Task: estimate the r²SCAN result for SrPtO3 in Cmcm.
Answer: electronic permittivity by r2SCAN 6.58

Q: What does r²SCAN give for AgGe2Br5 in C2/m?
A: The electronic permittivity by r2SCAN is 5.39.